Calculated properties

Compound; Case; Theory; E_vac − E_VBM [eV]
CuCl2; isolated sheet, under an in-plane biaxial strain of +2%; DFT-PBE; 6.69